compound	space group	system	theory	remark	surface energy per unit area [J/m²]
tetragonal NiIn3	#136	(100)-oriented surface, thickness t = 13.5 Å	PBEsol	-	0.84
SrLa2	P-3m1	(10-11) surface, 15.5 Å film	r2SCAN	-	0.61
LaIrRhSnP	P4/nmm	(100) surface, 6.2 Å film	r2SCAN	-	1.12
cubic TaPtCuZn	#216	(110)-oriented surface, thickness t = 17.4 Å	PBEsol	-	2.10
orthorhombic CuSbTe	#62	(010)-oriented surface, thickness t = 8.6 Å	PBEsol	-	0.43
triclinic Mn2Fe5	#2	(010)-oriented surface, thickness t = 10.6 Å	HSE12s	doubtful: it includes the strain energy of another functional's geometry	1.62
CsRb4F5	C2/m	(100) surface, 11.6 Å film	PET-MAD-S 1.6 (machine-learned potential)	-	0.52
monoclinic TiIrAu	#12	(100)-oriented surface, thickness t = 4.4 Å	r2SCAN	-	1.72
AuAg2Sn	I-4m2	(100) surface, 4.3 Å film	MS-PBEl	doubtful: it includes the strain energy of another functional's geometry	0.69
orthorhombic LaFeAl4	#51	(001)-oriented surface, thickness t = 20.7 Å	LDA	doubtful: it includes the strain energy of another functional's geometry	1.32
tetragonal ordered ZrIn0.5Al0.5	#119	(100)-oriented surface, thickness t = 8.3 Å	TM	doubtful: it includes the strain energy of another functional's geometry	1.90
Y2CrMoCSi2	Cm	(010) surface, 9.3 Å film	vdW-DF2	doubtful: it includes the strain energy of another functional's geometry	1.89
Pd4Al	P213	(001) surface, 9.9 Å film	HSE06	doubtful: it includes the strain energy of another functional's geometry	1.53
tetragonal YCu4Al2	#139	(101)-oriented surface, thickness t = 4.0 Å	vdW-DF3-opt2	doubtful: it includes the strain energy of another functional's geometry	1.67
tetragonal Sc3Ni2Ga	#123	(110)-oriented surface, thickness t = 11.2 Å	PBEsol	-	1.44
Pb4CdTe5	C2/m	(100) surface, 3.9 Å film	r2SCAN	-	0.33